SevenNet-0 (machine-learned potential) run on InGa4Al2As7 (R3m) finished: bulk modulus = 57 GPa
r2SCAN run on YSi3 (I4/mmm) finished: bulk modulus = 92 GPa
PET-OMat-S (machine-learned potential) run on Ti5WRu4 (P4/mmm), at the lattice parameters of V5WRu4 finished: bulk modulus = 280 GPa
PBEsol run on Pb2BiNbO6 (C2/m) finished: bulk modulus = 124 GPa